First-principles data

| formula | case | theory | remark | vacancy-hop activation energy relative to W self-diffusion (migration barrier difference minus binding energy) [eV] |
|---|---|---|---|---|
| Y on W's site in amorphous W50Si20N30 | mean over sites | r2SCAN | not checked against measurements; a learned potential made the glass; some hops end in hardly any well; some hops differ from the host atom's; only 2 sites gave a value; sites were chosen for an easy hop of the host's atom | -0.63 |